Calculated properties

Compound & System & Method & Remark & Average antimony Born charge along a [e] & bb component of the Born effective charge tensor averaged over Sb sites [e] & Average c-axis Born charge of antimony [e] & Average oxygen Born charge along a [e] & bb component of the Born effective charge tensor averaged over O sites [e] & Average c-axis Born charge of oxygen [e] \\
\hline
rutile TiO2 with 2 Ga for Ti and 2 Sb for Ti in 8 formula units & lowest arrangement found, stress-free, space group Cmmm, the ideal rutile cell's axes a ≤ b & PBEsol on r2SCAN+rVV10 geometries & not checked against measurements & 5.98 & 5.98 & 5.11 & -2.48 & -2.48 & -2.94 \\